Calculated properties

G0W0 from r²SCAN (with r²SCAN's spin-orbit coupling added) gives potassium iodate (KIO3) (No. 161) a calculated spin-orbit-corrected G0W0 minimum direct gap of 5.11 eV and a calculated G₀W₀+SOC gap difference Eg(direct) − Eg(fundamental) of 0.00 eV.
DFT-LDA predicts that copper gallium sulfide (Cu6Ga4S9) (No. 8) has a volumetric mass density of 4.82 g cm⁻³ and a density of states at the Fermi level of 0.00 per eV per atom.
PBEsol predicts that Si: silicon with 2 B and 1 N added, and 2 Si removed, in charge state −1, structure b4ac69 has an E − E_start of -0.34 eV.
r²SCAN predicts that AlN grown in a hydrogen ambient (10^0 bar, 1250 °C, anion share 1) with Mg at a doping level of 10^16.2 cm⁻³ and given a post-growth anneal at 1250 °C (remark: hydrogen from H2 or its compound with the anion, whichever gives it the lower chemical potential; an upper limit) has a log₁₀ of the concentration of compensating charges in cm⁻³ of 12.